Calculated properties

crystal, space group, case, theory, remark, result, observed
wurtzite cadmium sulfide, -, -, DFT-PBE, -, lattice parameter a 4.197 Å; unit-cell edge length c 6.828 Å; D_calc 4.607 g cm⁻³; nearest-neighbor distance averaged over all atoms 2.565 Å; average distance from Cd to its 4 nearest neighbors 2.567 Å, "a = 4.135, c = 6.749 Å (wurtzite, from (10-10) surface unit mesh, LEED intensity analysis), density = 4.82 g/cm³ (greenockite, hexagonal)"
HfIn, "Pnma, no. 62", -, PET-OMAD-S (machine-learned potential), -, volume per atom 21.9 Å^3/atom, -
Sn2S3Te, C2, -, DFT-PBE, -, orientationally averaged effective hole mass (harmonic average) 1.134 mₑ, -
SnSb2Te4, -, "atomically thin sheet, bilayer, 180° twist, Te above subsurface Te", DFT (LDA), doubtful, E_vac − E_CBM 4.66 eV, -
Mg2ZnCdO4, "P-4m2, no. 115", superlattice with a 1 + 1 repeat, DFT-PBEsol, -, volume per atom 12.9 Å^3/atom, -
MoTe2, -, sheet, rev-vdW-DF2, -, IP 5.06 eV, -
InGaSeTe, -, "atomically thin sheet, 2L, θ = 0°, Se-over-hollow registry", HSE06@PBE, doubtful, E_vac − E_CBM 4.35 eV, -
MoSeTe, -, "atomically thin sheet, double layer, interlayer rotation 180°, Te at the Se top site", HSE06@PBE, doubtful, E_vac − E_CBM 4.37 eV, -